DFT results

| compound | space group | system | functional | remark | result | experimental value |
|---|---|---|---|---|---|---|
| SnSi₂ | P3m1 | - | PBEsol | - | elastic constant C44 38.03 GPa; Poisson's ratio (Hill average) 0.252; Vickers hardness (empirical estimate) 6.138 GPa; longitudinal speed of sound in a polycrystal 5.572 km/s; transverse speed of sound in a polycrystal 3.209 km/s; elastic Debye temperature 365.2 K | - |
| zinc-blende CdTe | - | under biaxial strain of +1% in the (001) plane | LDA | - | mean electron effective mass 0.05 m_e | unstrained CdTe (F-43m): electron mass 0.092 m_e (bare mass, polaron effect removed, cyclotron resonance) |
| AlGa₂P₂Sb | Cm | - | HSE06@PBE | - | calculated band gap 1.43 eV | - |
| ZrMo₂CN₂ | P3m1 | at the lattice parameters of Hf₂ZrCN₂ | PBEsol | - | density of states within about 0.2 eV of the Fermi level 0.635 states/eV per atom; Drude plasma energy (mean over directions) 4.510 eV; Drude plasma energy (in the basal plane) 5.085 eV; Drude plasma energy (along c) 3.050 eV; resistivity times mean free path, ρλ (mean over directions) 9.787 10⁻¹⁶ Ω m²; resistivity times mean free path, ρλ (in the basal plane) 7.828 10⁻¹⁶ Ω m² | - |
| V₂ZrHfN₄ | Cmmm | - | PBEsol | not the ground state | volume 10.3 Å³/atom | - |
| HfTi₂C₂N | I4mm | - | r²SCAN | - | lowest optical phonon at the zone centre (negative if imaginary) 181.9 cm⁻¹ | - |
| TaLiO₃ | P6₃22 | - | PBEsol | - | bulk modulus 192 GPa | TaLiO3 (trigonal, R3c): bulk modulus 126.36 GPa (298 K, Hill average of measured adiabatic single-crystal elastic constants) |
| Rh₂CaP₂ | I4/mmm | - | LDA | - | density of states within about 0.2 eV of the Fermi level 0.558 states/eV per atom | - |
| Ti₂CIn MAX phase | - | - | PBEsol | - | phonon-limited resistivity at 300 K 11.7 μΩ cm | resistivity 20 μΩ cm (300 K) |
| MgCa₃Ge₂ | Pn3̄m | - | PBEsol | - | volume 28.1 Å³/atom | - |
| 2H-SnS2 | P-3m1 | -1% biaxial strain in the (0001) plane | PBE+D3(BJ) | - | lowest optical phonon at the zone centre (negative if imaginary) 205.6 cm⁻¹ | - |
| AlCuTi | P3m1 | at the lattice parameters of NiCuAl | PBEsol | - | mean distance to the nearest neighbour 2.443 Å; mean distance from the Ti site to its 12 nearest neighbours 2.603 Å | - |
| LaAl₂ | Fd3̄m | at the lattice parameters of Mg₂La | PBE | - | density of states within about 0.2 eV of the Fermi level 0.771 states/eV per atom | - |
| AgAl | P4/mmm | - | PET-OMAD-S (machine-learned potential) | - | transverse speed of sound in a polycrystal 1.609 km/s; elastic Debye temperature 215.1 K | - |
| cubic GaAs | - | under biaxial strain of -1.5% in the (001) plane | Tersoff (force field) | - | energy relative to the unstrained cell 4.425 meV/atom; mean in-plane stress, positive in tension -2.139 GPa | - |
| δ-TiH₂ | Fm3̄m | -4.5% (001) biaxial strain, out-of-plane dimension fixed | r²SCAN | - | density of states within about 0.2 eV of the Fermi level 0.407 states/eV per atom; mean Fermi velocity 2.334 10⁵ m/s; Drude plasma energy (mean over directions) 3.296 eV; Drude plasma energy (in the basal plane) 3.313 eV; Drude plasma energy (along c) 3.260 eV; resistivity times mean free path, ρλ (mean over directions) 12.82 10⁻¹⁶ Ω m² | - |